Compound, Case, Functional, Remark, log₁₀ of the forward rate constant kf (s⁻¹) at 200 °C, log₁₀ of the forward rate constant kf (s⁻¹) at 300 °C, log₁₀ of the forward rate constant kf (s⁻¹) at 400 °C
reaction Ir(MeCp)(cod)* → Ir(cyclo[C(CH2)CHCHCHCH])(cod)* + H* on Ir(111) precovered with 3.7 NH per nm², "1.61 nm² cell, cod: 1,5-cyclooctadiene", harmonic transition-state theory on r2SCAN+rVV10//rev-vdW-DF2, "the same calculation in rev-vdW-DF2 missed its lab check on clean surfaces' barriers; the layer has a lower arrangement that the search missed; the search may have missed a lower arrangement of the layer; may be too fast, as any rise to the separated fragments isn't counted", 1.9, 3.8, 5.0